Simulation summary

gaseous CrF5⁺, singlet, in loosely held pieces, cation of: chromium pentafluoride; ωB97X-D3(BJ) (remark: a ground state's spin is unsure); shortest Cr-F distance: 1.634 Å
gaseous CrF5, name: chromium pentafluoride; ωB97X-D3(BJ); shortest Cr-F distance (center to ligand): 1.663 Å; longest Cr-F distance (center to ligand): 1.734 Å; smallest F-Cr-F angle: 89 degrees; largest F-Cr-F angle: 177 degrees